First-principles data

formula; space group; case; method; elastic Debye temperature [K]
Ti5Fe3 intermetallic; Cmmm, orthorhombic; -; LDA; 397.6
AuCu2Ag intermetallic; P4/mmm, tetragonal; -; LDA; 259.2
IrRu4Ni3 intermetallic; P2/m, monoclinic; -; PBEsol; 504.8
Cs2NaVI6; P-3m1; -; PBEsol; 94.41
RhCu2Al4; Cmmm; -; PBEsol; 530.7
InGaAl2BAs5; Cm, monoclinic; -; PET-OMAD-S (machine-learned potential); 340.6
TaCoIrAl5; Pmm2; -; PBEsol; 432.9
ordered Hf0.5Ti0.5O2; Cmmm, orthorhombic; lattice fixed to that of HfGeO4; PBEsol; 548.0